DFT results

Crystal  Symmetry  Case  Functional  Result
PtSi<sub>5</sub>C<sub>5</sub>Sn  P3m1  uniaxially strained by +2.4% along [1-100]  PBEsol  lattice constant a 3.215 Å; lattice constant c 16.98 Å; density 5.704 g/cm³; mean distance to the nearest neighbour 1.934 Å; shortest distance from C to its first shell of neighbours 1.843 Å; longest distance from C to its first shell of neighbours 2.172 Å
In<sub>2</sub>ScAlO<sub>6</sub> (indium scandium aluminum oxide)  Cm  uniaxially strained by -1% along [100]  PBE  lattice constant a 11.61 Å; lattice constant b 3.184 Å; lattice constant c 6.819 Å; density 5.418 g/cm³; mean distance to the nearest neighbour 1.996 Å; shortest distance from Al to its first shell of neighbours 1.827 Å